{"compound": "CoNi3Be5", "space_group": "I4mm", "method": "PBEsol", "resistivity at 300 K of a square wire 8 nm wide [μΩ cm]": 23.9}
{"compound": "GeS", "space_group": "R3m", "method": "HSE06", "calculated band gap [eV]": 0.6, "experiment": "GeS (orthorhombic): band gap = 1.6 eV (indirect)"}